Simulation summary

crystal  space group  method  energy relative to the rocksalt structure [meV/atom]
wurtzite ZnSe  #186  DFT (PBEsol)  -254.3